{"formula": "CaRuGa2", "sg": "Pnma", "case": "(100) surface, 7.3 Å film", "xc": "r²SCAN+SOC", "workfunction [eV]": 4.12}
{"formula": "γ-brass Ag₉In₄", "case": "neutral Agᵢ center, periodic cell with 52 atoms", "xc": "DFT-HSE06", "remark": "doubtful", "electronic DOS in a window of about ±0.4 eV centered on the Fermi energy [states/eV per atom]": 0.223}
{"formula": "(001) monoclinic TaV₂N surface", "sg": "C2/m, monoclinic", "case": "slab thickness = 11.2 Å", "xc": "PET-OMat-S (machine-learned potential)", "surface energy γ [J m-2]": 3.32}
{"formula": "(100) monoclinic FePt₂Ni₈ surface", "sg": "C2/m, monoclinic", "case": "slab thickness = 18.5 Å", "xc": "DFT-PBEsol", "surface energy γ [J m-2]": 2.61}
{"formula": "monoclinic AgCd₂GaS₂Se₂", "sg": "Cm, monoclinic", "case": "Te_{Se} center (next to 3 Cd and 1 Ga), 1 out of 8", "xc": "PET-OMat-S+D3(BJ) (machine-learned potential)", "energy of substitution [eV]": 0.64}
{"formula": "(100) monoclinic Ba₂PdPH surface", "sg": "P2₁/m, monoclinic", "case": "slab thickness = 13.0 Å", "xc": "DFT-HSE06", "surface energy γ [J m-2]": 0.20}
{"formula": "antifluorite Mg2Ge", "sg": "Fm-3m", "case": "(111) surface, 7.4 Å film", "xc": "HSE06@PBE", "calculated electronic band gap [eV]": 1.16, "expt.": "bulk Mg2Ge (CaF2 type, Fm-3m): band gap = 0.57 eV (indirect, optical)"}
{"formula": "(110) tetragonal BaCaZn surface", "sg": "P4/nmm, tetragonal", "case": "slab thickness = 8.1 Å", "xc": "PET-OMat-S (machine-learned potential)", "surface energy γ [J m-2]": 0.34}
{"formula": "WSSe", "sg": "Pnma", "case": "sheet, 3 layers", "xc": "DFT (LDA)", "E_vac − E_CBM [eV]": 4.08}
{"formula": "cubic Ni₃CuAl₄", "sg": "Im3̄m, cubic", "case": "neutral V_{Cu} center, 32-site supercell, all Δμ = 0 relative to the elemental phases", "xc": "DFT-PBEsol", "E_form [eV]": 0.41}
{"formula": "MnPdCo6", "sg": "P-6m2", "xc": "DFT-PBEsol", "net spin moment [Bohr magnetons per atom]": 1.58}
{"formula": "tetragonal Hf₂Au₃", "sg": "P4/nmm, tetragonal", "xc": "r²SCAN+D3(BJ)", "ΔHf [eV per atom]": -0.61}
{"formula": "CaAuZn2", "sg": "Cmcm", "xc": "DFT-PBEsol", "lowest Γ-point phonon frequency excluding acoustic modes (imaginary reported as negative) [cm⁻¹]": 62.90}
{"formula": "FeSO4F", "sg": "C2/c", "case": "Ti substituting for Fe, 1 in 4", "xc": "DFT-HSE06", "remark": "not the ground state", "calculated widest band gap in the vicinity of the Fermi level [eV]": 2.796, "calculated occupied-unoccupied gap [eV]": 0.107, "net spin magnetic moment per cell [Bohr magnetons]": 14, "largest local spin magnetic moment μ_spin [Bohr magnetons]": 4.095}
{"formula": "(100) tetragonal YScSb surface", "sg": "P4/nmm, tetragonal", "case": "slab thickness = 8.6 Å", "xc": "HSE03", "workfunction [eV]": 3.51}
{"formula": "ZrVTe₄", "case": "neutral Vac_{Zr} center in a sheet, periodic cell with 36 atoms", "xc": "r²SCAN+rVV10", "electronic DOS in a window of about ±0.4 eV centered on the Fermi energy [states/eV per atom]": 0.461, "spin polarisation in the vicinity of the Fermi level [%]": 51.70, "net spin magnetic moment per cell [Bohr magnetons]": 8.394, "largest local spin magnetic moment μ_spin [Bohr magnetons]": 1.802}
{"formula": "(110) Heusler TiNi₂Sn surface", "case": "slab thickness = 6.4 Å", "xc": "DFT-r2SCAN", "workfunction [eV]": 4.43}
{"formula": "SrCaAgBi", "sg": "F-43m", "case": "Pd substituting for Ag, 1 in 8", "xc": "DFT-PBEsol", "calculated occupied-unoccupied gap [eV]": 0.000}
{"formula": "Ge5Si", "sg": "P31m", "case": "Ga substituting for Si, 1 in 6", "xc": "GFN1-xTB (tight binding)", "calculated occupied-unoccupied gap [eV]": 0.000}
{"formula": "tetragonal SrLaAs₂O₈", "sg": "I4̄, tetragonal", "case": "Sn_{As} center (site 1 of 2), 1 out of 4", "xc": "DFT-r2SCAN", "electronic DOS in a window of about ±0.4 eV centered on the Fermi energy [states/eV per atom]": 0.842}
{"formula": "monoclinic Hf₂Zr₃BN₄", "sg": "C2/m, monoclinic", "xc": "DFT-r2SCAN", "average bond length from Hf to its 6 closest atoms [angstrom]": 2.288, "average bond length from Zr to its 6 closest atoms [angstrom]": 2.324}
{"formula": "PbCd2Te3", "sg": "Pmn21", "case": "neutral Cd-on-Te antisite (next to 1 Cd and 3 Pb), 24-atom cell", "xc": "DFT-PBEsol", "calculated widest band gap in the vicinity of the Fermi level [eV]": 0.638, "calculated occupied-unoccupied gap [eV]": 0.638}
{"formula": "trigonal SbSeCl", "sg": "P3m1, trigonal", "case": "2D sheet, 3L", "xc": "rVV10", "remark": "doubtful", "ionization potential [eV]": 4.63}
{"formula": "(112̄0) hexagonal TiAuAl surface", "sg": "P6₃/mmc, hexagonal", "case": "slab thickness = 6.6 Å", "xc": "DFT (LDA)", "remark": "doubtful: it includes the strain energy of another functional's geometry", "surface energy γ [J m-2]": 1.96}
{"formula": "rhombohedral Y₄AuCu₂Zn", "sg": "R3̄m, rhombohedral", "xc": "DFT-HSE06", "electronic DOS in a window of about ±0.4 eV centered on the Fermi energy [states/eV per atom]": 0.553}
{"formula": "Cs2NaMnH6", "sg": "P-3m1", "case": "(11-20) surface, 12.4 Å film", "xc": "optB86b-vdW", "workfunction [eV]": 2.06}
{"formula": "Sc2MnRh3", "sg": "Cmmm", "case": "(010) surface, 19.7 Å film", "xc": "HSEsol", "electronic DOS in a window of about ±0.2 eV centered on the Fermi energy [states/eV per atom]": 0.298, "spin polarisation in the vicinity of the Fermi level [%]": -7.28, "largest local spin magnetic moment μ_spin [Bohr magnetons]": 4.274}
{"formula": "rhombohedral Rh₄NiSi₂", "sg": "R3̄m, rhombohedral", "xc": "vdW-DF-C09", "remark": "doubtful: it includes the strain energy of another functional's geometry", "ΔHf [eV per atom]": -0.56}
{"formula": "K2TaNbO6", "sg": "Imm2", "xc": "optB88-vdW", "remark": "doubtful", "orientationally averaged effective hole mass (harmonic average) [m_e]": 1.490}
{"formula": "OsSbTe", "sg": "P21/c", "case": "Ru substituting for Os, 1 in 16", "xc": "optB88-vdW", "remark": "doubtful: it includes the strain energy of another functional's geometry", "energy of substitution [eV]": -0.74}
{"formula": "(110) orthorhombic Y₃Cu₂ surface", "sg": "Cmmm, orthorhombic", "case": "slab thickness = 8.5 Å", "xc": "DFT-r2SCAN", "workfunction [eV]": 3.11}
{"formula": "hexagonal V₂Fe₃Si", "sg": "P6₃/mmc, hexagonal", "xc": "DFT (LDA)", "calculated electronic band gap [eV]": 0.00}